Crystal  Symmetry  Theory  Result
PuNiIn5  P4/mmm, #123  r2SCAN, with independent particles  film's extinction coefficient k at 193 nm 2.17; film's refractive index n at 193 nm 0.96; thickness for an optical density of 3 at 193 nm 52 nm
Gd4Te7  P-4m2  r2SCAN+rVV10  bulk modulus 60 GPa